Relaxed structures from a DFT study of an O vacancy near the interface of GeO2 on Ge(111)

They can include metastable forms and reference structures, such as a clean host or a free molecule. Learned potentials proposed many of the starting structures, and made any amorphous part.

A periodic cell (Ge119H4O63, charge +1, net moment 1 μB), relaxed in HSE06:
186
Lattice="12.0419 0 0 -2.007 10.4286 0 0.332 0.7601 27.855" pbc="T T T"
Ge 4.255 0.199 0.8
Ge 6.227 3.66 0.816
Ge 4.147 7.202 0.867
Ge 11.984 0.283 0.997
Ge 2.128 3.614 0.974
Ge 0.029 7.15 0.966
Ge 10.148 3.747 1.109
Ge 8.2 0.23 1.167
Ge 8.212 7.253 1.179
Ge 0.082 9.547 1.496
Ge 4.194 2.513 1.642
Ge 2.126 6.015 1.607
Ge 6.137 6.01 1.612
Ge 0.101 2.563 1.843
Ge 8.145 2.566 1.85
Ge 4.145 9.457 1.783
Ge 10.146 6.024 1.964
Ge 8.136 9.508 2.037
Ge 4.159 2.524 4.13
Ge 2.111 6.014 4.1
Ge 6.137 6.003 4.112
Ge 0.111 9.522 4.06
Ge 4.133 9.492 4.229
Ge 0.117 2.55 4.275
Ge 8.132 2.576 4.287
Ge 10.152 6.015 4.376
Ge 8.145 9.499 4.428
Ge 4.115 4.855 4.935
Ge 2.138 1.377 4.993
Ge 6.127 1.382 5.042
Ge 2.088 8.332 4.962
Ge 10.136 1.42 5.102
Ge 0.148 4.864 5.067
Ge 8.092 4.887 5.093
Ge 6.104 8.289 5.057
Ge 10.192 8.358 5.096
Ge 4.106 4.853 7.404
Ge 2.094 8.329 7.449
Ge 2.125 1.378 7.47
Ge 6.128 1.393 7.491
Ge 10.129 1.418 7.533
Ge 0.133 4.853 7.51
Ge 8.091 4.883 7.542
Ge 6.102 8.308 7.509
Ge 10.158 8.347 7.556
Ge 12.132 0.253 8.316
Ge 2.138 3.695 8.312
Ge 6.067 3.71 8.312
Ge 10.122 3.745 8.308
Ge 4.082 7.142 8.287
Ge 0.113 7.157 8.328
Ge 6.118 10.639 8.293
Ge 2.117 10.65 8.275
Ge 8.107 7.194 8.368
Ge 6.125 10.645 10.744
Ge 2.132 10.654 10.724
Ge 2.145 3.706 10.785
Ge 6.043 3.704 10.771
Ge 10.105 3.754 10.75
Ge 0.098 7.145 10.772
Ge 4.09 7.129 10.753
Ge 8.08 7.187 10.847
Ge 10.113 10.696 10.768
Ge 0.098 9.497 11.422
Ge 0.085 2.618 11.529
Ge 8.071 2.559 11.468
Ge 4.118 9.448 11.51
Ge 10.103 6.052 11.633
Ge 8.115 9.518 11.649
Ge 4.09 2.49 11.695
Ge 2.096 6.014 11.67
Ge 6.051 5.988 11.689
Ge 0.095 9.472 13.814
Ge 8.07 2.59 13.882
Ge 4.158 9.424 13.946
Ge 0.096 2.662 13.966
Ge 10.062 6.053 14.097
Ge 8.132 9.536 14.139
Ge 4.073 2.403 14.213
Ge 6.015 5.907 14.199
Ge 2.064 6.044 14.167
Ge 10.092 1.526 14.634
Ge 1.929 1.272 14.745
Ge 6.204 1.267 14.764
Ge 8.088 4.82 14.846
Ge 10.199 8.399 14.798
Ge 2.083 8.45 14.77
Ge 0.013 4.95 14.936
Ge 6.134 8.272 14.854
Ge 3.933 4.691 15.059
O 9.979 2.132 16.312
O 6.613 0.693 16.421
O 1.358 1.041 16.427
H 8.197 4.696 16.365
O 10.649 8.586 16.533
O 1.949 8.93 16.514
O 6.304 8.257 16.674
O 3.706 4.294 16.797
O 3.829 7.09 17.305
Ge 0.136 5.359 17.385
Ge -1.214 10.107 17.368
Ge 5.477 7.233 17.779
Ge 2.317 7.85 17.82
Ge 10.224 1.467 17.88
O 6.516 2.976 17.935
O 9.205 10.471 17.933
Ge 7.028 1.317 17.97
O 6.195 5.704 18.042
O 10.565 5.73 18.013
O 1.049 6.728 18.016
O 1.096 4.033 18.074
Ge 2.82 3.854 18.227
O 8.651 1.046 18.492
O 3.155 2.192 18.64
O -0.094 9.969 18.699
O 10.902 2.751 18.824
Ge 6.774 4.339 18.968
O 8.354 7.36 19.155
O 4.135 10.835 19.171
O 8.453 4.53 19.298
Ge 9.455 5.956 19.32
O 5.572 8.136 19.405
O 2.708 8.493 19.405
O 3.412 4.871 19.547
Ge 2.413 0.948 19.674
Ge 4.15 9.296 19.921
Ge 7.268 8.045 20.315
O 0.925 1.506 20.427
Ge 11.631 2.595 20.395
O 5.98 4.092 20.485
O 7.42 9.735 20.509
O 0.1 4.15 20.946
O 10.128 6.185 20.886
Ge 4.351 4.5 20.957
O 10.333 1.965 21.386
O 4.297 9.504 21.599
O 0.681 6.738 21.689
O 7.091 6.976 21.662
Ge -0.583 5.511 21.804
Ge 7.829 10.804 21.842
O 3.72 3.168 21.875
O 4.498 5.937 21.936
O 0.447 9.57 22.538
O 9.182 9.982 22.573
O 6.395 10.904 22.806
Ge 5.87 6.514 22.852
Ge 0.993 7.935 22.89
H 11.012 5.169 23.202
O 2.674 7.968 23.283
Ge 4.069 8.992 23.262
O 1.995 1.768 23.504
Ge 3.295 2.921 23.543
H 8.629 0.703 23.718
O 5.395 7.955 23.699
O 6.405 5.309 24.012
Ge 0.092 10.526 23.972
O 2.733 4.416 24.224
O 0.024 7.523 24.287
Ge 9.187 9.725 24.286
O 4.057 10.309 24.392
O 4.631 2.326 24.506
O 8.725 8.076 24.499
O -1.288 10.082 24.895
O 8.063 10.859 24.977
O 1.359 10.264 25.141
Ge 4.834 0.757 25.279
O 10.082 3.085 25.733
Ge 2.917 5.054 25.834
O -0.123 5.178 25.834
Ge 6.195 5.396 25.771
Ge 0.471 6.815 25.802
O 9.222 5.72 25.853
O 2.194 6.632 25.934
Ge 8.489 7.279 26.018
O 4.542 5.452 26.244
O 6.794 6.959 26.264
Ge 10.216 1.469 26.373
Ge 10.405 4.609 26.537
O 6.852 4.213 26.883
O 5.192 0.95 26.95
O 2.34 3.984 27.07
O -0.097 7.812 27.087
O 11.758 1.275 27.162
H 4.456 8.105 27.203
O 8.789 1.021 27.258
O 8.942 8.338 27.304

A periodic cell (Ge119H4O63), relaxed in HSE06:
186
Lattice="12.0419 0 0 -2.007 10.4286 0 0.332 0.7601 27.855" pbc="T T T"
Ge 4.194 0.213 0.826
Ge 6.167 3.693 0.776
Ge 2.086 3.619 0.947
Ge 4.091 7.221 0.877
Ge 11.914 0.291 0.989
Ge -0.031 7.146 0.965
Ge 10.096 3.747 1.13
Ge 8.133 0.229 1.17
Ge 8.162 7.268 1.232
Ge 0.018 9.55 1.489
Ge 4.15 2.532 1.645
Ge 2.075 6.017 1.601
Ge 6.081 6.026 1.625
Ge 0.061 2.569 1.835
Ge 8.078 2.576 1.831
Ge 4.082 9.467 1.808
Ge 10.098 6.024 1.99
Ge 8.076 9.529 2.062
Ge 4.126 2.538 4.133
Ge 2.075 6.015 4.101
Ge 6.098 6.009 4.125
Ge 0.072 9.523 4.057
Ge 4.098 9.498 4.248
Ge 0.089 2.553 4.27
Ge 8.088 2.58 4.275
Ge 10.12 6.015 4.398
Ge 8.11 9.511 4.448
Ge 2.109 1.381 4.994
Ge 4.079 4.861 4.954
Ge 2.052 8.334 4.967
Ge 6.091 1.39 5.052
Ge 10.101 1.435 5.103
Ge 0.118 4.862 5.081
Ge 8.055 4.887 5.102
Ge 6.071 8.296 5.072
Ge 10.159 8.363 5.106
Ge 4.085 4.856 7.425
Ge 2.109 1.38 7.473
Ge 6.108 1.399 7.5
Ge 10.108 1.424 7.535
Ge 0.114 4.848 7.525
Ge 2.076 8.33 7.454
Ge 6.084 8.311 7.521
Ge 8.068 4.882 7.553
Ge 10.14 8.35 7.564
Ge 12.116 0.259 8.319
Ge 2.12 3.692 8.334
Ge 6.048 3.711 8.339
Ge 10.099 3.743 8.325
Ge 4.068 7.147 8.304
Ge 0.098 7.157 8.33
Ge 6.1 10.645 8.303
Ge 2.102 10.652 8.283
Ge 8.092 7.196 8.377
Ge 2.133 10.655 10.732
Ge 2.138 3.7 10.809
Ge 6.037 3.704 10.801
Ge 10.089 3.743 10.768
Ge 0.101 7.144 10.77
Ge 4.096 7.134 10.77
Ge 6.12 10.646 10.754
Ge 10.111 10.7 10.77
Ge 8.08 7.188 10.853
Ge 0.1 9.497 11.42
Ge 8.057 2.548 11.514
Ge 4.118 9.453 11.535
Ge 0.072 2.616 11.553
Ge 10.109 6.047 11.624
Ge 8.118 9.523 11.649
Ge 4.087 2.482 11.727
Ge 2.101 6.017 11.672
Ge 6.059 5.992 11.714
Ge 0.116 9.46 13.808
Ge 8.066 2.562 13.936
Ge 0.093 2.667 13.991
Ge 4.178 9.42 13.973
Ge 10.089 6.032 14.078
Ge 8.148 9.537 14.132
Ge 6.054 5.919 14.224
Ge 2.094 6.043 14.159
Ge 4.083 2.389 14.252
Ge 1.921 1.258 14.743
Ge 10.1 1.518 14.684
Ge 8.122 4.809 14.849
Ge 2.101 8.441 14.784
Ge 10.211 8.374 14.759
Ge 6.202 1.236 14.86
Ge 0.05 4.96 14.941
Ge 6.164 8.286 14.88
Ge 3.98 4.703 15.042
O 1.298 0.993 16.398
O 9.939 2.089 16.365
H 8.3 4.701 16.357
O 6.536 0.621 16.517
O 10.676 8.522 16.489
O 1.942 8.917 16.511
O 6.384 8.344 16.658
O 3.765 4.378 16.782
Ge -1.277 10.049 17.326
Ge 0.264 5.345 17.382
O 3.952 7.219 17.359
O 6.542 3.016 17.747
O 6.297 5.714 17.722
Ge 5.617 7.315 17.834
O 9.104 10.336 17.803
Ge 10.176 1.373 17.921
Ge 2.421 7.906 17.854
Ge 6.944 1.345 18.043
O 1.164 3.942 17.979
O 1.265 6.642 17.992
O 10.755 5.674 18.11
Ge 2.885 3.825 18.171
O 3.254 2.146 18.469
O 8.586 1.086 18.565
O -0.148 9.948 18.645
Ge 6.823 4.406 18.738
O 11.091 2.53 18.836
O 8.517 4.455 19.072
O 8.647 7.287 19.234
O 6.028 0.724 19.362
Ge 9.575 5.805 19.364
O 5.863 7.9 19.448
O 2.64 8.651 19.402
Ge 2.608 0.87 19.512
O 3.401 4.796 19.538
Ge 2.753 10.248 20.129
O 6.065 4.223 20.295
Ge 7.42 7.989 20.257
Ge 11.894 2.471 20.378
O 7.733 9.688 20.375
O 1.296 1.502 20.476
O 0.35 4.053 20.885
Ge 4.46 4.537 20.883
O 10.13 5.747 20.996
O 10.633 1.884 21.429
O 0.632 6.704 21.692
O 7.263 7.041 21.728
Ge 7.944 10.745 21.734
Ge -0.443 5.304 21.82
O 4.535 5.978 21.845
O 3.346 10.083 21.765
O 3.951 3.188 21.872
O 6.419 10.944 22.536
O 0.366 9.517 22.553
O 9.207 9.905 22.597
Ge 5.864 6.693 22.719
Ge 0.914 7.884 22.921
H 11.304 4.888 23.239
Ge 3.82 9.148 23.157
O 5.309 8.253 23.251
O 2.093 1.79 23.399
O 2.587 7.928 23.374
H 8.551 0.734 23.467
Ge 3.39 2.948 23.497
Ge 0.086 10.565 23.936
O 6.295 5.546 24.001
O 2.757 4.42 24.19
O -0.088 7.474 24.298
Ge 9.187 9.761 24.307
O 4.026 10.272 24.491
O 4.657 2.369 24.56
O 8.771 8.108 24.575
O -1.303 10.223 24.898
O 8.009 10.874 24.948
O 1.33 10.31 25.131
Ge 4.816 0.783 25.308
Ge 6.118 5.536 25.749
O 9.933 3.088 25.77
Ge 2.888 5.062 25.803
Ge 0.374 6.772 25.807
O -0.212 5.131 25.853
O 9.137 5.747 25.939
O 2.093 6.602 25.941
Ge 8.456 7.332 26.077
O 4.471 5.576 26.252
O 6.745 7.073 26.297
Ge 10.118 1.458 26.362
Ge 10.31 4.601 26.568
O 6.761 4.308 26.838
O 5.135 0.978 26.991
O 2.343 3.973 27.045
O -0.184 7.772 27.098
O 11.659 1.304 27.169
H 4.402 8.145 27.216
O 8.715 0.962 27.261
O 8.915 8.377 27.372

A periodic cell (Ge238H8O127, charge +2), relaxed in HSE06:
373
Lattice="10.0349 10.4286 0 -14.0489 10.4286 0 0.332 0.7601 27.855" pbc="T T T"
Ge -9.846 10.629 0.825
Ge 2.217 10.626 0.802
Ge -7.852 14.079 0.831
Ge 4.192 14.107 0.805
Ge -7.936 7.203 0.874
Ge 4.12 7.195 0.883
Ge -0.097 0.285 1.013
Ge 2.099 3.618 0.974
Ge 0.003 7.149 0.968
Ge -2.117 10.711 1
Ge 0.106 14.025 0.966
Ge -2.016 17.554 0.984
Ge -1.918 3.745 1.117
Ge -3.956 14.159 1.146
Ge -3.857 7.256 1.201
Ge -5.902 10.635 1.191
Ge 6.15 10.66 1.176
Ge -5.871 17.679 1.2
Ge -11.999 9.532 1.495
Ge 0.048 9.55 1.483
Ge -5.933 6.022 1.617
Ge 2.102 6.017 1.615
Ge 2.178 12.942 1.649
Ge -7.934 16.431 1.629
Ge 0.095 16.428 1.608
Ge -9.885 12.944 1.654
Ge -7.945 9.451 1.805
Ge 4.115 9.454 1.793
Ge -1.929 12.991 1.836
Ge 6.111 13.002 1.846
Ge 0.084 2.567 1.854
Ge -5.941 12.974 1.879
Ge -1.914 6.025 1.976
Ge 8.103 9.511 2.045
Ge -3.936 16.444 1.991
Ge -3.937 9.509 2.061
Ge -5.937 6.006 4.119
Ge 2.085 6.019 4.108
Ge -11.961 9.516 4.061
Ge 0.085 9.524 4.053
Ge -9.92 12.96 4.139
Ge 2.134 12.956 4.137
Ge -7.934 16.428 4.13
Ge 0.077 16.435 4.106
Ge -7.942 9.491 4.245
Ge 4.11 9.492 4.239
Ge 0.094 2.556 4.287
Ge -5.946 12.995 4.311
Ge -1.912 12.977 4.272
Ge 6.099 13.004 4.283
Ge -1.914 6.018 4.388
Ge -3.922 9.501 4.45
Ge 8.118 9.498 4.433
Ge -3.925 16.437 4.399
Ge 4.094 4.863 4.944
Ge -9.977 8.328 4.966
Ge 2.069 8.34 4.966
Ge -11.929 11.806 4.995
Ge 0.118 11.81 4.99
Ge 4.105 11.814 5.049
Ge 2.087 15.285 4.952
Ge -3.972 4.886 5.089
Ge 0.13 4.875 5.081
Ge -5.96 8.294 5.064
Ge 6.088 8.292 5.066
Ge -1.862 8.365 5.101
Ge -7.95 11.813 5.051
Ge -3.926 11.853 5.115
Ge 8.11 11.851 5.095
Ge -5.973 15.309 5.117
Ge -1.878 15.288 5.078
Ge -3.878 18.787 5.097
Ge 4.082 4.863 7.409
Ge 2.071 15.283 7.427
Ge -3.977 4.877 7.535
Ge 0.113 4.869 7.526
Ge -9.972 8.33 7.451
Ge -5.965 8.311 7.51
Ge 2.076 8.338 7.456
Ge 6.084 8.31 7.516
Ge -11.943 11.811 7.473
Ge -7.949 11.827 7.494
Ge -3.936 11.848 7.547
Ge 0.102 11.813 7.469
Ge 4.101 11.823 7.498
Ge 8.104 11.844 7.522
Ge -1.896 15.277 7.524
Ge -1.897 8.355 7.562
Ge -5.971 15.308 7.568
Ge -3.912 18.777 7.554
Ge 0.079 0.257 8.308
Ge -1.936 3.742 8.286
Ge 2.123 3.705 8.315
Ge -7.976 7.153 8.295
Ge -3.944 7.193 8.339
Ge 0.106 7.181 8.349
Ge 4.071 7.153 8.293
Ge -5.944 10.647 8.285
Ge 6.107 10.646 8.291
Ge -9.939 10.654 8.28
Ge -1.918 10.694 8.323
Ge 2.103 10.661 8.288
Ge -8.001 14.148 8.314
Ge 0.109 14.12 8.339
Ge 4.04 14.139 8.326
Ge -3.931 14.167 8.343
Ge -1.911 17.589 8.321
Ge -5.951 17.628 8.373
Ge -1.953 3.741 10.718
Ge -9.922 10.66 10.728
Ge -5.946 10.652 10.73
Ge 2.12 10.668 10.745
Ge 6.114 10.651 10.739
Ge 2.126 3.718 10.786
Ge -7.967 7.145 10.76
Ge 4.082 7.141 10.759
Ge -3.969 7.176 10.803
Ge 0.098 7.173 10.802
Ge -1.935 10.708 10.778
Ge 10.103 10.701 10.755
Ge -8.035 14.146 10.767
Ge 0.105 14.131 10.825
Ge 4.015 14.134 10.792
Ge -3.956 14.173 10.796
Ge -1.925 17.581 10.76
Ge -5.978 17.626 10.851
Ge -11.95 9.505 11.412
Ge 0.072 2.622 11.512
Ge -7.931 9.463 11.538
Ge 0.095 9.538 11.48
Ge 4.117 9.461 11.514
Ge -6.01 12.995 11.464
Ge 6.058 12.992 11.467
Ge -1.937 6.038 11.578
Ge -3.934 9.511 11.571
Ge 8.115 9.536 11.643
Ge -1.931 13.033 11.626
Ge -3.947 16.489 11.632
Ge -5.987 6.004 11.667
Ge 2.099 6.029 11.679
Ge -9.973 12.93 11.693
Ge 2.062 12.924 11.74
Ge -7.996 16.431 11.691
Ge 0.074 16.457 11.655
Ge -11.951 9.48 13.8
Ge 0.088 2.671 13.943
Ge 4.156 9.437 13.949
Ge 0.082 9.518 13.9
Ge -6.03 13.022 13.874
Ge 6.055 13.024 13.879
Ge -1.976 5.99 14.022
Ge -7.887 9.444 13.982
Ge -3.934 9.508 14.027
Ge 8.131 9.57 14.129
Ge -1.973 13.104 14.107
Ge -4.001 16.499 14.089
Ge 0.045 16.496 14.136
Ge -6.003 5.948 14.162
Ge 2.07 6.063 14.175
Ge -9.991 12.852 14.206
Ge -8.023 16.359 14.201
Ge 2.074 12.868 14.296
Ge -4.031 11.893 14.592
Ge -1.884 8.332 14.654
Ge -12.125 11.714 14.721
Ge 8.089 11.985 14.659
Ge -3.952 4.826 14.826
Ge -9.965 8.462 14.768
Ge 2.096 8.473 14.797
Ge -7.878 11.71 14.824
Ge 4.218 11.697 14.792
Ge -5.95 15.254 14.843
Ge -3.856 18.845 14.778
Ge 0.033 4.951 14.924
Ge -5.888 8.293 14.858
Ge 6.157 8.302 14.853
Ge -0.093 11.76 14.892
Ge 1.967 15.213 15
Ge -1.997 15.437 14.967
Ge 3.964 4.715 15.053
O -2.041 2.178 16.334
H -3.79 4.715 16.336
O -4.461 12.23 16.285
O -1.471 8.371 16.439
O 4.707 11.102 16.419
O -12.732 11.485 16.392
H -5.819 15.138 16.359
O -10.18 8.889 16.504
O 2.008 8.967 16.545
O -7.615 11.153 16.511
O -3.427 19.023 16.519
O -5.547 8.304 16.622
O 6.392 8.312 16.663
O -0.736 11.4 16.747
O 3.814 4.309 16.797
O 1.776 15.017 16.767
O 3.943 7.132 17.275
O -8.019 7.35 17.257
Ge -3.258 20.552 17.334
Ge 0.22 5.325 17.367
Ge -1.463 9.778 17.392
Ge -1.78 15.831 17.411
O -5.775 5.686 17.742
Ge -6.373 7.325 17.806
Ge 5.58 7.296 17.787
Ge 2.42 7.845 17.808
Ge -9.579 7.913 17.814
O -3.068 10.228 17.834
O 1.177 6.694 17.926
O 9.177 10.488 17.918
Ge -4.055 11.677 17.855
Ge 8.234 11.95 17.909
O 4.403 13.38 17.889
O -7.331 13.531 17.851
O -0.83 14.376 17.933
O 1.186 4 18.023
Ge -7.152 11.806 18.042
Ge 5.034 11.768 17.977
O -0.59 16.977 17.993
O -1.301 5.712 18.124
Ge 0.913 14.443 18.136
O -7.728 16.216 18.069
Ge 2.905 3.854 18.207
O -3.313 16.301 18.158
O 1.307 12.691 18.276
O 6.656 11.595 18.547
Ge -0.055 11.673 18.521
O -12.157 9.998 18.646
O -5.57 11.356 18.624
O -10.864 12.611 18.606
O -3.204 13.022 18.552
O -0.23 9.911 18.652
Ge 4.788 14.824 18.777
O -1.023 2.748 18.855
O -3.539 4.42 19.017
Ge -7.156 14.832 18.97
O -3.425 7.255 19.243
O 4.149 10.828 19.156
O -5.605 17.887 19.216
O -8.179 11.259 19.297
O -5.482 15.052 19.34
Ge -2.496 5.771 19.367
O -6.168 7.921 19.423
O 5.64 8.188 19.413
O 2.77 8.463 19.409
O -9.359 8.612 19.371
Ge -4.503 16.493 19.409
O 3.493 4.856 19.53
Ge -11.64 11.385 19.59
O 1.43 15.279 19.565
Ge 4.187 9.306 19.936
O -0.933 12.187 19.915
Ge -2.428 13.069 20.111
Ge -8.967 10.06 20.244
Ge -4.637 7.972 20.284
Ge -0.291 2.586 20.427
Ge 7.321 8.122 20.358
O -4.251 9.652 20.418
O 4.08 14.71 20.359
O 1.021 1.467 20.482
O 7.434 9.818 20.53
O -7.986 14.53 20.46
O -2.028 14.674 20.588
O -10.456 10.819 20.718
Ge -9.617 14.927 20.948
Ge 2.468 15.006 20.939
O 0.329 4.097 20.994
O -1.97 5.696 21.005
O -3.894 16.709 21.008
O -3.525 12.344 21.234
O -1.605 2.012 21.422
O 0.564 6.791 21.648
O 4.343 9.504 21.613
O -8.022 9.684 21.635
Ge -4.055 10.762 21.733
O -6.919 17.479 21.7
O -4.786 7.062 21.77
Ge -2.549 15.872 21.764
O -1.252 17.059 21.765
Ge -0.486 5.386 21.866
O 4.564 5.955 21.9
Ge 7.846 10.879 21.873
O -10.267 13.627 21.884
O 1.924 13.652 21.881
O 2.557 16.439 21.911
O 0.405 9.594 22.536
O 9.155 10 22.611
O -2.718 10.081 22.619
O -5.534 10.922 22.616
O -1.737 19.838 22.648
Ge -6.119 6.634 22.821
O 6.391 11.047 22.79
Ge 5.899 6.538 22.863
Ge 0.931 7.959 22.869
Ge -1.059 18.265 22.995
H -2.912 15.285 23.105
O 2.63 7.966 23.212
H -0.78 5.037 23.302
Ge 4.035 8.975 23.263
Ge -8.072 9.057 23.255
O -9.427 7.977 23.421
O 0.087 12.251 23.412
H -5.356 11.118 23.547
O -12.041 12.153 23.451
Ge -10.761 13.328 23.523
Ge 1.402 13.388 23.516
O -6.669 8.087 23.599
O 5.356 7.943 23.728
H 6.602 11.233 23.715
Ge 0.104 10.595 23.946
O -5.65 5.419 24.016
Ge -11.986 10.5 23.995
O -7.616 15.756 24.018
O 2.682 4.381 24.213
O 0.801 14.862 24.222
O 0.003 7.532 24.289
Ge -2.81 9.795 24.319
O -2.058 17.75 24.334
Ge -4.889 20.172 24.324
O 4.053 10.288 24.396
O -3.221 8.131 24.529
O -8.005 10.32 24.461
O -9.449 12.767 24.535
O 2.689 12.776 24.535
O -5.368 18.526 24.526
O -1.261 10.23 24.934
O -4.022 10.852 24.982
O 8.023 10.877 24.996
O -3.334 20.547 24.954
O 1.367 10.298 25.112
O -10.715 10.272 25.165
Ge -9.248 11.198 25.309
Ge 2.843 11.194 25.284
O -2.003 3.104 25.748
Ge 2.895 5.031 25.814
O -0.139 5.178 25.84
Ge -5.842 5.483 25.767
Ge 0.464 6.813 25.794
O -4.101 13.498 25.768
Ge 0.951 15.476 25.844
Ge -7.861 15.818 25.775
O -2.83 5.756 25.882
O 2.188 6.619 25.906
O -4.806 16.176 25.853
Ge -1.584 17.124 25.871
Ge -3.528 7.334 26.032
O -2.141 15.478 25.965
O 0.142 17.005 26.006
Ge -5.578 17.714 26.039
O 4.526 5.417 26.215
O -5.23 7.04 26.266
O 2.544 15.977 26.265
O -7.269 17.375 26.295
Ge -3.924 11.879 26.387
Ge 8.165 11.917 26.389
Ge -1.658 4.627 26.547
Ge -3.721 15 26.584
O -7.2 14.644 26.9
O 4.833 14.705 26.875
O -8.912 11.412 26.985
O 3.186 11.355 26.965
O 2.314 3.987 27.072
O -0.1 7.805 27.086
O 0.417 14.362 27.066
O -2.161 18.169 27.117
O -0.332 1.304 27.186
H -7.624 8.119 27.212
H 4.434 8.084 27.217
O -2.378 11.726 27.183
O -3.084 8.368 27.344
O -5.332 11.394 27.28
O 6.737 11.462 27.268
O -5.135 18.771 27.33
